Simulation summary

OH-terminated α-cristobalite SiO₂(101) bearing 4.9 single Si–OH groups per square nanometer, C atom (in a molecule with no bond to the surface; bonded to 3 H and C; C-C 1.51 Å; one of 3 alike) of intact adsorbed Zr(NEtMe)4, surface coverage 0.61 nm⁻² / r²SCAN+rVV10 (remark: at best metastable, as a reacted form is lower) / bond length C-H: 1.09 Å / height above the adsorbate-free surface's top heavy atom: 1.3 Å
bare alpha-Al₂O₃ (0001), C atom (bonded to 2 H and 2 F) of intact adsorbed CH2F2, surface coverage 0.73 nm⁻² / r²SCAN+rVV10 / bond length C-H: 1.09 Å / shortest bond length C-F: 1.33 Å / longest bond length C-F: 1.47 Å / height above the adsorbate-free surface's top heavy atom: 2.5 Å